monoclinic zirconium(IV) oxide, Cd_Zr center, net spin 2 μB at charge +2 and 1 μB at charge +1; DFT-r2SCAN (remark: the same atoms are lower as another defect; one charge would lose its carrier to a band; depends on the cell's size); ΔQ (+2/+1): 0.60 amu^½ Å; peak atomic displacement for the +2/+1 charge-state pair: 0.04 Å
hydroxylated α-Al2O3(1-102), with 4.1 terminal OH and 4.1 bridging OH per nm², after adsorbing 1.6 HF per nm², 1.22 nm² cell; r2SCAN+rVV10 (remark: from a provisional projection; the starting surface has a lower form); bond-averaged H-O ICOHP for added H atoms with O coordination number 1: -8.63 eV; mean H-O bond order (ICOBI) for added H bonded to 1 O: 0.67
H-terminated Si(001)-(2×1) except at the reaction site, reaction BH3(g) → BH2* + H* (dissociative adsorption) at the two atoms of one dimer (bare Si and bare Si), 2.36 nm² cell; HSE06-D3(BJ)//r2SCAN+rVV10 with a ωB97M-V cluster correction (remark: r2SCAN+rVV10 missed its lab check on barriers; a higher saddle may lie on the way; the saddle covers only a later part of the step; the saddle covers only part of the step); reverse barrier height E_b,rev: 0.09 eV
hafnium zirconate [#7], N_O-Y_Hf, polar orthorhombic phase, Hf and Zr in alternate (001) planes, charge 0, on the O site with 2 Zr at 2.04 to 2.16 Å and 1 Hf at 2.13 Å, atom: Y with 7 O at 2.17 to 3.02 Å and 1 N at 2.40 Å, part of the defect; DFT-r2SCAN; ground-state partial charge on yttrium from Bader analysis: 2.23 e
α-cristobalite SiO2(101) at a single-silanol coverage of 4.9 groups/nm², etch step (*CH2)SiF3 + HCl(g) → *CH3 + SiClF3(g) (HCl breaking the last Si-C back bond), 1.63 nm² cell; RPBE//r2SCAN+rVV10 (remark: r2SCAN+rVV10 missed its lab check on barriers); E_act (adsorbed reactants → TS): 2.25 eV; relative TS energy (separated reactants = 0): 2.09 eV; E_a,rev (from adsorbed products): 2.81 eV
amorphous Ga-Zn oxide (Ga:Zn = 2:1), O atom (bonded to 2 Ga and 1 Zn; 3.11 Å from the defect) at an O vacancy (charge 0; the missing O was bonded to 2 Ga and 1 Zn; nearest metals Ga at 1.7 Å, Zn at 1.7 Å, Ga at 2.4 Å, Ga at 3.2 Å and Ga at 3.5 Å); LAK on r2SCAN geometries (remark: such values missed their lab check; a learned potential made the glass); oxygen-17 quadrupolar coupling C_Q: 5.74 MHz
α-gallium mononitride, Be_Ga-Fe_Ga, charge -1, spin 5/2, about C1 symmetry, nucleus: Fe with 4 N at 1.95 to 1.99 Å, part of the defect and with the most spin; PBEsol on HSE06 geometries (remark: transition-metal guests' couplings missed their lab check; the orbital term is left out, and may be large); ⁵⁷Fe isotropic HFC constant: -10.9 MHz; anisotropic ⁵⁷Fe hyperfine coupling constant b (A∥ = a + 2b): 0.10 MHz
bixbyite In2O3 [Ia-3], As on O's site, net spin 0 μB at charge +3 and 1 μB at charge +2, in a metastable form at charge +3; HISS (remark: it has rearranged away from the named sites; a lower electronic state was found; one charge is never the lowest (negative U); such values missed their lab check); reorganization energy in charge state +3, from the optimized geometry of charge state +2: 2.57 eV
substitutional indium (In_Hf) near the interface in an amorphous HfO2-on-InGa3Zn2O8 stack, both layers amorphous, 2.2 Å into the amorphous HfO2 from interface 2, at a site bonded to 6 O; TASK (remark: one site in one model; a metastable level in HSE06; the glass itself may hold the carrier; involves a charge at which the stack's own anions bond to each other; the same calculation in HSE06 missed its lab check); +1/0 trap level above the valence band edge of amorphous InGa3Zn2O8: 0.23 eV
gas-phase AlH(CH3)2 + CH3CH(CH3)OH ⟶ AlH(CH3CH(CH3)O)(CH3) + CH4; transition-state theory with Eckart tunneling on PW6B95-D3(BJ)//ωB97X-D3(BJ) (remark: the same calculation in ωB97M-V missed its lab check on rates; overstated, as the saddle lies below the reactants); log10 of the high-pressure-limit rate constant (cm³ molecule⁻¹ s⁻¹) at 100 °C: -12.7; log10 of the high-pressure-limit rate constant (cm³ molecule⁻¹ s⁻¹) at 200 °C: -13.3; log10 of the high-pressure-limit rate constant (cm³ molecule⁻¹ s⁻¹) at 300 °C: -13.6; log10 of the high-pressure-limit rate constant (cm³ molecule⁻¹ s⁻¹) at 400 °C: -13.8
Si–H bond cleavage in the silicon cluster model Si(SiH3)3-H by HF2⁻ in aqueous solution, 6 further explicit waters, etchant at 1 mol/L, associative path; ωB97M-V/SMD//B3LYP-D4 (remark: this method missed its lab check); Gibbs free energy of the reactant complex relative to the separated reactants at 25 °C: 28.7 kJ mol⁻¹; first transition-state free energy referenced to the reactants at infinite separation (silicon–fluorine bond formation, 25 °C): 81.9 kJ mol⁻¹; ΔG_IM relative to the sum of the isolated reactants (adduct intermediate, T = 25 °C): 68.1 kJ mol⁻¹; Gibbs free energy of TS2 (Si–H cleavage and 2 H transfers) relative to the separated reactants at 25 °C: 104.4 kJ mol⁻¹; free energy of the product complex with respect to the isolated reactants at 25 °C: -28.9 kJ mol⁻¹
gas-phase reaction LaCp2(NEt2) → LaCp2 + NEt2; PBE0-D3(BJ) (remark: not checked against measurements); reaction entropy at 298 K and 1 bar: 202 J/(mol K)
gaseous Al(SiCl3)Cl2, name: dichloro(trichlorosilyl)aluminium; binary-encounter-Bethe (BEB) theory on G0W0 levels//ωB97X-D3(BJ) (remark: not checked against measurements); total ionization cross section at an incident electron energy of 12 eV: 0.178 Å²; total ionization cross section at an incident electron energy of 15 eV: 2.68 Å²; total ionization cross section at an incident electron energy of 20 eV: 8.37 Å²; total ionization cross section at an incident electron energy of 30 eV: 15.7 Å²; total ionization cross section at an incident electron energy of 50 eV: 21.2 Å²; total ionization cross section at an incident electron energy of 70 eV: 22.0 Å²
hydroxylated (-111) surface of monoclinic HfO2 with 2.3 terminal OH/nm² and 2.3 bridging OH/nm², band of the Hf-O stretch of OH bonded to Hf (mixed with the torsion of OH bonded to Hf; 3 modes per cell) at the reacting site before the step O-H* + HfI4 → O-HfI3* + HI, 1.3 nm² cell; r2SCAN+rVV10; mean bond length ⟨r⟩ of the stretching bonds: 2.037 Å; longitudinal interatomic force constant (Cartesian IFC) of the bond: 12.6 eV/Å²
tetragonal (P42/nmc) Hf0.5Zr0.5O2 with Y on 12.5% of the cation sites and F on 6.25% of the anion sites, stress-free, one quasi-random Hf14Zr14Y4O60F4 cell; DFT-HSE06 (remark: the same calculation in r2SCAN+rVV10 missed its lab check; the tetragonal cell is distorted, and is tetragonal only on average; the cell is held, and may deform if free; linear only in small fields; functionals disagree widely); direction-averaged clamped-strain static permittivity: 27.3; smallest principal component of the clamped static dielectric tensor: 19.7; intermediate principal static dielectric constant (strain-clamped): 28.9; largest principal static relative permittivity ε^S: 33.5
amorphous-phase InGaZnO4, O atom (neighbours Ga at 1.89 Å (which has 4 O), Zn at 1.91 Å (3 O), Zn at 2.09 Å (4 O), In at 2.33 Å (4 O); 3.5 Å from the defect) at an O vacancy holding one H (charge -1; as H on metal; the missing O was bonded to 3 In; nearest metals In at 1.7 Å, In at 1.8 Å, In at 2.2 Å, Zn at 3.1 Å and In at 3.2 Å); LAK ΔSCF on r2SCAN geometries (remark: not checked against measurements; a learned potential made the glass; it may ionize in a larger cell; metals trap two of the electrons, and in HSE06 such forms are almost never as stable as charge +1; without the cell's charged background, about 0.2 eV higher per unit of positive charge); O 1s BE shift vs. mean O BE of the defect-free film: 0.25 eV
Ru(0001) slab with an ordered (2×2) overlayer of O adatoms in threefold hcp positions (¼ monolayer), W atom (bonded to 5 Cl, and to O of the surface) of intact adsorbed WCl5, coverage 0.99 per nm²; RPBE ΔSCF on r2SCAN+rVV10 geometries (remark: not checked against measurements; about the mean of a spin-split line; less sure for a transition metal in a compound); W 4f7/2 BE shift from W with 6 bonded F neighbors in WF6 vapor (WF of the adsorbate-free surface added): -7.85 eV
AlN(10-10) surface with one NH2 on every surface Al atom and one H on every surface N atom, etch step *Al + *NH2 + HI(g) → *Al-I + NH3(g) (HI turning NH2 into NH3), 0.93 nm² cell; r2SCAN+rVV10; energy of the highest occupied state of the initial slab, referenced to vacuum: -5.28 eV; lowest unoccupied orbital energy of the initial slab on the absolute vacuum scale: -1.13 eV; slab HOMO energy vs. vacuum after reaction, with any gas-phase product removed: -5.70 eV; position of the slab's lowest empty electronic level after the step and loss of any gaseous product (vacuum level set to zero): -1.69 eV
a-InZnO (In:Zn = 1:1), O atom (bonded to 1 In and 3 Zn; 2.55 Å from the defect) at an O vacancy with one H 2.3 Å away (charge -1; as H on metal; the missing O was bonded to 1 In and 3 Zn; the metals nearest to the vacant site are In at 1.9 Å, Zn at 2.0 Å, Zn at 2.2 Å, Zn at 2.2 Å and In at 3.0 Å); DFT-r2SCAN (remark: such values missed their lab check; a learned potential made the glass; it may ionize in a larger cell; metals trap two of the electrons, and in HSE06 such forms are almost never as stable as charge +1); oxygen-17 quadrupolar coupling C_Q: 3.09 MHz; asymmetry η_Q of the quadrupole coupling tensor: 0.77
Y-doped polar orthorhombic HfO2 (Pca2₁) with Y on 6.25% of cation sites and charge-compensating vacancies on 1.56% of O sites, (111) film at +3% biaxial strain, one quasi-random Hf30Y2O63 cell, uniform polarization reversal with oxygen crossing the cation planes, through Pbcm; HSE06 on r2SCAN+rVV10 geometries; calculated bandgap (at the transition state): 4.95 eV
amorphous ZnSnO3, reaction Sn-O + H2 → Sn-H + H-O of one molecule with one Sn-O bond, lowest found in a search over such bonds; r2SCAN+rVV10 (remark: this method missed its lab check on reaction energies; a learned potential made the glass; the search is unsure in glasses with a metal; reducing the cations instead may be far more favourable; the attacked bond doesn't fully break); reaction energy ΔE referenced to the isolated molecule and the bare glass, negative if favorable: 0.04 eV
complex formation in water (C6H6O2 + [Sn(OH)6]²⁻ → [Sn(C6H4O2)(OH)4]²⁻ + 2 H2O), ligand, in any protonation state: catecholate; ωB97M-V/SMD//B3LYP-D4 with 12 explicit outer waters plus a DLPNO-CCSD(T) correction found without them (remark: not checked against measurements, and ωB97M-V/SMD's mean absolute error on binding constants is 2.5 log units); log K value for the reaction at 25 °C: 11.0
shorted capacitor with a tetragonal PbTiO3 (001) ferroelectric layer (P4mm) on SrRuO3(001) with SrO termination and under Pt(001), 17 cation planes thick, ending in TiO2, cubic perovskite SrRuO3 and fcc Pt strained to fit the film, abrupt single-domain model, polarized away from the top interface; PBEsol on r2SCAN+rVV10 geometries (remark: the same calculation in HSE06 missed its lab check; carriers spilled into the film in r2SCAN+rVV10, so barriers and fields reflect a pinned band edge, not the interface); electron barrier Φ_e at the interface with negative bound polarization charge: 0.53 eV; electron barrier height for polarization directed toward the interface: -0.36 eV; hole barrier height for polarization directed away from the interface: 1.11 eV; p-type Schottky barrier with polarisation pointing towards the interface: 2.00 eV
In-Ga-Zn oxide (amorphous, 1:1:4 metal atomic ratio), O atom (bonded to 4 Zn; 3.24 Å from the defect) at an O vacancy (charge 0; the missing O was bonded to 4 Zn; nearest metals Zn at 1.6 Å, Zn at 1.7 Å, Zn at 1.8 Å, Zn at 1.8 Å and Ga at 3.5 Å); HSE06 on r2SCAN geometries (remark: such values missed their lab check; a learned potential made the glass); oxygen-17 quadrupolar coupling C_Q: 2.35 MHz